First-principles data

[r2SCAN] Ba-doped monoclinic HfO₂ (P21/c) with Ba on 6.25% of cation sites and charge-compensating vacancies on 3.12% of O sites, epitaxially strained to the (001) plane of the polar phase at +2% biaxial strain, in its own lowest-energy orientation, single Hf₃₀Ba₂O₆₂ SQS (remark: not checked against measurements): shortest axis of the pseudocubic unit cell = 5.130 Å, b_pc (a_pc ≤ b_pc ≤ c_pc) = 5.159 Å, largest pseudocubic lattice parameter = 5.401 Å
[HSE06-D3(BJ)//r2SCAN+rVV10] α-cristobalite SiO₂(101) slab terminated by 4.9 single Si–OH groups per nm² of surface, etch step (*CH2)(*O)2SiF + HF(g) + H2O(g) → (*CH2)(*O)SiF2 + *OH + H2O(g) (HF breaking the Si-O back bond, with H2O as the proton's relay; CH2 in place of one of the site's O neighbours), in-plane cell area of 1.63 nm² (remark: not checked against measurements; a better way to the gas may need less): desorption energy E_des of the volatile product = 0.48 eV
[r2SCAN-D4//ωB97X-D3(BJ)] the gas-phase abstraction SiBr4 + H → SiBr3 + HBr (remark: the same calculation in ωB97M-V missed its lab check on activation energies): activation enthalpy at 298 K relative to the separated reactants on the doublet surface = 12.7 kJ mol⁻¹
[harmonic transition-state theory on RPBE//rev-vdW-DF2] the reaction Al(C2H5)(dmap)* → Al(dmap)* + C2H5* on Al-terminated θ-CuAl2(001), dmap: 1-dimethylamino-2-propoxide: 200 °C forward rate constant, log10(k/s⁻¹) = 4.5, 300 °C forward rate constant, log10(k/s⁻¹) = 5.9, 400 °C forward rate constant, log10(k/s⁻¹) = 6.8, log10 k_b (s⁻¹ per site, unit coverages) at 300 °C = 6.7
[r2SCAN] nickel monoaluminide(211) slab (Pm3̄m, No. 221), 16.3 Å slab with stepped termination, surface cell a = 4.95 Å, b = 8.09 Å, outermost Al site: Bader effective charge Q = 1.32 e, shortest aluminum-nickel distance = 2.443 Å
[PBEsol ΔSCF on r2SCAN+rVV10 geometries] a-InGaZnO₄ (6.9 OH/nm²), surface O atom (bonded to Zn and 2 Ga, and to Zn of the adsorbate; 0.6 Å below the adsorbate-free surface's top heavy atom) beside the adsorbed product of the step O-H* + ZnEt2 → O-ZnEt* + C2H6, areal coverage of 0.86 per square nanometer (remark: its lab check passed, but had no case like this; one small patch, and a learned potential made the glass; the surface is metastable, as it has a lower form; the product may have lower forms): O 1s BE (vs. E_vac of the adsorbate-free surface, one-point calibration to experiment) = 535.50 eV, O 1s relative binding energy (substrate line set to zero) = 0.85 eV
[ωB97M-V/SMD//B3LYP-D4] Hf(OH)₃-OHf(OH)₃ cluster model of HfO₂ at the third transition state of hafnium–oxygen bond scission by H₂PO₄⁻ in water, 3 further explicit waters, etchant at 1 mol/L, a path on which the metal first binds the new group; at this point: 2 H transfers: Hf–O(leaving group) Wiberg bond index = 0.56, IAO partial charge of the central Hf = 1.68 e, net atomic charge of the leaving O from IAO population analysis = -0.87 e
[r2SCAN] O_i near the a-Al₂O₃/a-InGaZn₄O₇ interface, d = 2.3 Å from interface 2 into a-Al₂O₃, bonding: 3 Al (q = 0), 3 Al (q = -2) (remark: one site in one model; shallow levels aren't counted; the defect moves or rebonds away from this site): stable charge state at the VBM of amorphous InGaZn₄O₇ = 0.00 e, stable charge state at the CBM of amorphous InGaZn₄O₇ = -2 e
[HSE06] aluminum nitride, pair made of Al-site Ga and N-site O, minimum-energy configuration at every charge state (remark: not checked against measurements): change in charged-state formation energy at E_F = VBM, q = -1, hydrostatic ΔV/V = -1.5% = 128 meV, change in charged-state formation energy at E_F = VBM, q = -1, hydrostatic ΔV/V = +1.5% = -130 meV, change in defect formation energy at -2% biaxial strain in the (001) plane for charge state -1, with the Fermi level at the VBM = 315 meV, change in defect formation energy at +2% biaxial strain in the (001) plane for charge state -1, with the Fermi level at the VBM = -451 meV, change in defect formation energy at -1% strain under uniaxial stress along [100] for charge state -1, most favorable orientation, Fermi level at the VBM = 36 meV, change in defect formation energy at +1% strain under uniaxial stress along [100] for charge state -1, most favorable orientation, Fermi level at the VBM = -94 meV
[DD-PBE0 on HSE06 geometries] 4H-silicon carbide (P6₃mc, No. 186), pair made of a Si monovacancy and F at an interstitial site, 4H host, spin-1 center with charge -1 at the hexagonal silicon site, roughly Cs symmetric (remark: such values missed their lab check; not corrected for spin contamination; values under 150 MHz may be the supercell's): spin-spin contribution to the zero-field splitting D = 1797 MHz, magnitude of the zero-field splitting parameter E (spin-spin contribution only) = 109 MHz
[LAK on r2SCAN geometries] amorphous InGaZnO_x (In/Ga/Zn molar ratio 4/2/3), In atom (bonded to 6 O; 3.08 Å from the defect) at interstitial H (charge +1; as a hydroxyl; nearest metals Zn at 2.4 Å, In at 2.5 Å, Zn at 2.6 Å, In at 2.7 Å and Ga at 3.0 Å) (remark: such values missed their lab check, which had only other elements; a learned potential made the glass): C_Q (e²qQ/h) of ¹¹⁵In = -222 MHz
[r2SCAN + harmonic transition-state theory] regular Al-O bond near the a-ZrO₂/a-Al₂O₃ interface, 1.0 Å into the amorphous Al2O3 from interface 1, total charge 0, reaction: Al-O + H2 → Al-H + H-O (remark: one path at one site in one model; only H's modes are counted, with one too many at the saddle; no tunnelling; not checked against measurements): hydrogen-to-deuterium isotope effect on the forward reaction rate at 125 °C = 1.3, hydrogen-to-deuterium isotope effect on the forward reaction rate at 400 °C = 1.2, factor by which the reverse reaction is faster with hydrogen than with deuterium at 125 °C = 1.2, factor by which the reverse reaction is faster with hydrogen than with deuterium at 400 °C = 1.0
[HSE06] gallium(III) nitride, O at an interstitial site, charge -1, spin 1/2, about Cs symmetry, nucleus: O with 3 Ga at 1.80 to 2.11 Å, part of the defect, 2.1 Å from the atom with the most spin (remark: this charge is never the stable one): smallest-magnitude principal value of the ¹⁷O hyperfine tensor = -39.5 MHz, oxygen-17 hyperfine interaction tensor eigenvalue with the middle absolute value = -39.5 MHz, principal component of A(¹⁷O) with the largest absolute value = -176 MHz, core spin-polarisation contribution to A_iso(¹⁷O) = 38.9 MHz
[rev-vdW-DF2] reaction Ti(CH3CH(CH3)O)4(NH3)* → Ti(CH3CH(CH3)O)4* + NH3* on N/Ti-terminated TiN(100) (remark: this method missed its lab check; no saddle was found on the path): energy barrier of the proposed pathway from the adsorbed reactant = 0.37 eV
[CCSD(T)//ωB97X-D3(BJ)] electron attachment to an isolated SiCl₃(OH) molecule with dissociation into neutral SiCl₃ and the OH⁻ anion (remark: not checked against measurements): thermochemical threshold E_th(0 K) = 3.80 eV
[ωB97M-V/SMD//B3LYP-D4] the intermediate in the aqueous cleavage of the Ge-Ge bond of GeH2(GeH3)-GeH3 (a cluster model of germanium) by water (helped by ethylenediamine), 3 further explicit waters, etchant at 1 mol/L, direct path with no adduct; at this point: with the bond broken and a new group on the center: IAO partial charge of the central Ge = 0.67 e, net atomic charge of the leaving Ge from IAO population analysis = -0.39 e, Wiberg index of the Ge–O bond just formed = 0.71